Calculated properties

Crystal	Space group	Theory	Theoretical band gap [eV]
Zr3(P2S6)2S2	C2/m	HSE06 hybrid DFT	1.1
LiLa3TiO7	P21	r2SCAN meta-GGA	3.8
Zn2CrS4	Pmn21	r2SCAN+rVV10	0.9
La4YTi4N10	I4/mmm	HSE06 hybrid DFT	0.0